Simulation summary

N12 run on Ir₆La₂SrSi₆ [Fmmm] (remark: doubtful: it includes the strain energy of another functional's geometry) finished: energy of mixing from SrIr2Si2 and LaIr2Si2 in the I4/mmm structure = -0.069 meV/atom